Simulation summary

compound & symmetry & system & method & remark & result \\
\hline
CrTiHfN3 & Imm2 & - & MACE-MPA-0 (machine-learned potential) & - & volume 10.0 Å³/atom \\
InGaAsBi & R3m & (11-20) surface, 11.0 Å film & r2SCAN & - & electron affinity 4.01 eV \\
NiSnO2Cl2 & #25 & - & rev-vdW-DF2 & - & energy of formation -1.14 eV/atom \\
ordered Ga0.5Al0.5Sb & #156 & (11-20) facet, 11.0 Å thin film & r2SCAN+rVV10 & doubtful: it includes the strain energy of another functional's geometry & surface energy 0.64 J/m2 \\
Si2GeN4 & P21/m & - & PBEsol & doubtful & energy of formation -0.90 eV/atom \\
PtGa & P213 & (001) surface, 7.5 Å film & PBE & - & work function 4.63 eV \\
ordered Sn0.5Ge0.5F2 & #4 & - & rVV10 & - & volume 16.5 Å³/atom \\
TiSn3S8 & #166 & neutral Sn interstitial (Sn_i), 24-atom supercell, elemental reference states & PET-OMat-S (machine-learned potential) & - & defect formation energy -0.60 eV \\